{"formula": "RaBiO₃", "sg": "Pm3̄m", "xc": "r2SCAN meta-GGA", "average volume per atom [Å³ per atom]": 17.1}
{"formula": "Hf2Pt2In", "sg": "P4/mbm", "xc": "GGA-PBE", "average volume per atom [Å³ per atom]": 19.5}